DFT results

formula  system  functional  remark  result
wurtzite GaN doped with 41.7% Sc on the cation sites  (0001) film, +2% biaxial strain, one Ga28Sc20N48 SQS, lowest-barrier unconstrained switching path found, 48 f.u.  r2SCAN+rVV10  not checked against measurements  ΔEsw (switching barrier) 59.9 meV per formula unit
Si-C bond scission in SiF3-CH3 (low-k SiCOH cluster model) by aqueous F⁻ in the presence of NH4⁺  reactants plus 3 explicit H2O, preformed etchant complex conc. 1 M, associative mechanism  r2SCAN-D4/SMD//B3LYP-D4  this method missed its lab check  largest free energy barrier at 25 °C measured from the reactants or any preceding minimum 113.2 kJ/mol; lg(k/s⁻¹) per bond from Eyring theory at 25 °C and c(preassociated etchant) = 1 mol/L -7.0
gaseous Ir(OMe)⁺  quartet, cation of: methoxoiridium  PBE0-D3(BJ)//ωB97X-D3(BJ)  the doublet is spin-contaminated, so the true gap may differ much  relative electronic energy of the doublet state (quartet = 0) 0.28 eV
H_1 on Rh(111)  -  GGA-PBEsol  -  shortest distance to an Rh atom at the most stable adsorption site 1.85 angstrom; zad − z_top(clean) at the lowest-energy site 1.00 angstrom; Bader partial charge at the energetically preferred site -0.14 e; adatom spin moment magnitude (Hirshfeld) at the preferred adsorption site 0.00 μB; hcp versus fcc hollow energy difference, hcp minus fcc 0.031 eV
In-Ga-Zn oxide (amorphous, 3:1:2 metal atomic ratio)  O atom (of a hydroxyl; neighbours Zn at 1.99 Å (which has 4 O), Zn at 2.04 Å (3 O), In at 2.40 Å (6 O); H at 0.995 Å; 1.0 Å from the defect) at interstitial H (charge -1; as a hydroxyl; nearest metals Zn at 2.4 Å, Zn at 2.4 Å, Zn at 2.5 Å, In at 2.8 Å and In at 2.9 Å)  r2SCAN ΔSCF  a learned potential made the glass; metals trap two of the electrons, and in HSE06 such forms are almost never as stable as charge +1; without the cell's charged background, about 0.2 eV higher per unit of positive charge  O 1s binding energy relative to the average for oxygen in the defect-free film 0.83 eV
the aqueous cleavage of the Si-N bond of SiF3-NHSiH3 (a cluster model of silicon nitride) by HF with H3PO4  3 further explicit waters, etchant at 1 mol/L, its parts already together, an alternative to the lowest path found, associative path  ωB97M-V/SMD//B3LYP-D4  this method missed its lab check; rough, as a constrained structure stands in for a saddle; the vibrations don't confirm a saddle; ωB97M-V's Si-N barriers are far below those from measured etch rates  largest free energy barrier at 25 °C measured from the reactants or any preceding minimum 54.6 kJ/mol
asymmetric 33.6° grain boundary (-2 -13 5)/(-3 -3 2) (Σ33) in CsCl-type NiAl  -  r2SCAN + Landauer transport  this method missed its lab check on pure metals' clean boundaries  specific resistance (resistance × area) 0.911 fΩ m²; mean electron reflectance with the (-2 -13 5) grain as the incident side 47.3 %; mean electron reflectance with the (-3 -3 2) grain as the incident side 50.0 %; area-normalized Landauer conductance 0.5339 ×10¹⁵ S/m²
substitutional F at the O site in amorphous InGaZnO4 quenched at 3 K/ps  charge +1, as a fluoride ion, with F bonded to Ga at 1.93 Å, Zn at 2.08 Å, In at 2.43 Å, In at 2.54 Å  r²SCAN  a learned potential made the glass  ω_max of the defect (harmonic, host fixed) 394 cm⁻¹; Bader charge on that F atom -0.81 e